Calculated properties

Compound & Space group & Theory & Result \\
\hline
C22H14F2 & P-1 & r2SCAN+rVV10 shifted to the HSE06 gap & n(589 nm, E nearly ⊥ ac) 1.70; 589 nm refractive index along an indicatrix axis inclined at 4° to a 2.00; RI (λ = 589 nm, ⊥ ab plane) 2.09 \\
PaFeBiO5 & #15 & r2SCAN+U & mean atoms-in-molecules (AIM) charge on Bi 1.93 e; mean atoms-in-molecules (AIM) charge on Fe 1.39 e; mean atoms-in-molecules (AIM) charge on Pa 2.98 e; mean atoms-in-molecules (AIM) charge on O -1.26 e \\
AcNa2RbCl6 & #146 & r2SCAN+rVV10 & effective mass of electrons 0.47 mₑ \\
SnIn4Se7 & #7 & r2SCAN+rVV10 & b-axis hole effective mass 2.0 mₑ; hole effective mass at 19° from the a axis 2.2 mₑ; hole effective mass at 19 degrees from the direction perpendicular to the ab plane 7.2 mₑ \\